DFT results

We ran transition-state theory on HSE06-D3(BJ)//r2SCAN+rVV10 on the etch step (*CH2)SiF(CH3)2 + HF(g) + NH3(g) → *CH3 + NH3(g) + SiF2(CH3)2(g) (HF breaking the last Si-C back bond, with NH3 as the proton's relay) on α-cristobalite SiO2(101) with 4.9 single silanols per nm² (1.63 nm² cell) (remark: r2SCAN+rVV10 missed its lab check on barriers; a higher saddle may lie on the way) and found that its log10 of the rate constant of crossing the barrier in s⁻¹ (from the adsorbed state, 25 °C) is -16.4, its log10 of the rate constant of crossing the barrier in s⁻¹ (from the adsorbed state, 250 °C) is -4.0 and its log10 of the rate constant of crossing the barrier in s⁻¹ (from the adsorbed state, 600 °C) is 2.5.
When a t-HfO₂ (112) slab in vacuum (P42/nmc, 8 cation layers) (both surfaces with 2 × (2 F in place of one O) per 36 Å² cell each, indexed to a 3.6 Å × 3.6 Å × 5.2 Å cell) is calculated with r2SCAN+rVV10 (remark: not checked against measurements; the bare film is only metastable; it may have no barrier to the lower form; only metastable), the energy change from the bare film (per O replaced by 2 F, taking up HF and giving off H2O, negative if favorable) is -2.907 eV and the change in ionisation energy from the bare film (from the bulk band edge, mean of both faces) is 3.29 eV.